DFT results

The reaction MeSO3H → O3SMe* + H* (by O-H scission, opening one of the surface's Si-O bonds; MeSO3H = methanesulfonic acid) on amorphous SiO2 with 4.1×10¹⁴ OH/cm² (1.45 nm² cell) was studied in r2SCAN+rVV10 (remark: one patch of a glass that a learned potential made; the slab has a lower form), where its partial charge of the reacting Si atom at the transition state from Bader analysis equals 3.34 e and its partial charge of the reacting H atom at the transition state from Bader analysis equals 0.65 e.